Computed values

Within r²SCAN+rVV10 with HSE06 band edges, the Pm-3n V3Sn(100)/Pm-3m CsPbCl3(100) contact (remark: this method failed a lab check: a barrier's change between two metals on one substrate) is found to have an n-type Schottky barrier height of 1.00 eV.